DFT results

initially bare Si(111), with adatoms and rest atoms (2×2), after adsorbing 11.7 I per nm² (1.53 nm² cell) was studied in HSE06//r2SCAN+rVV10 (remark: a rebuilt layer, which a real surface needn't reach; r2SCAN+rVV10 missed its lab check on level shifts), where its change in the vacuum level from the unmodified surface, with potentials aligned deep in the slab equals 1.08 eV.
4H-SiC(0001)–H (one H per topmost Si) after I substitution at 1.0 sites per nm² (0.98 nm² cell) was studied in rev-vdW-DF2//r2SCAN+rVV10 (remark: on the hexagonally stacked one of this polytype's two terraces; r2SCAN+rVV10 missed its lab check on level shifts), where its change in the vacuum level from the unmodified surface, with potentials aligned deep in the slab equals 0.11 eV.
α-quartz SiO2(0001) with 9.7 F per nm², after replacing 0.7 O per nm² by 2 F each (1.44 nm² cell) was studied in HSE06//r2SCAN+rVV10, where its change in the vacuum level from the unmodified surface, with potentials aligned deep in the slab equals 0.01 eV.